CuAu-ordered GaAs₀.₅P₀.₅ (P4̄m2) by r²SCAN with spin–orbit coupling -> valence split off energy 0.21 eV, valence spin splitting 0.00 meV, conduction spin splitting 0.00 meV